{"formula": "3C-SiC", "sg": "F-43m", "case": "Zn on Si's site, net spin 1 μB at charge -1 and 0 μB at charge -2", "xc": "HISS + one-dimensional multiphonon theory with HSE06 coupling", "remark": "from an extrapolated curve; other routes probably dominate; such values missed their lab check badly, and real capture can be far faster", "hole-capture cross section of the -2 charge state at 300 K, direct multiphonon process [cm²]": 1.1e-18}
{"formula": "wurtzite aluminum nitride", "case": "Mo_Al defect, total spin moment of 1 μB in the +2 charge state and 2 μB in the +1 charge state", "xc": "HSE06 + one-dimensional multiphonon theory", "remark": "from an extrapolated curve; other routes probably dominate; such values missed their lab check badly, and real capture can be far faster", "hole-capture cross section of the +1 charge state at 300 K, direct multiphonon process [cm²]": 5.3e-23, "hole-capture cross section of the +1 charge state at 150 K, direct multiphonon process [cm²]": 4.7e-24, "hole-capture cross section of the +1 charge state at 450 K, direct multiphonon process [cm²]": 2.3e-22, "C_p (300 K, direct multiphonon capture, defect charge q = +1 before capture) [cm³/s]": 4.9e-16, "local Arrhenius activation energy of the cross-section for capturing a hole at charge +1, near 300 K [eV]": 0.09}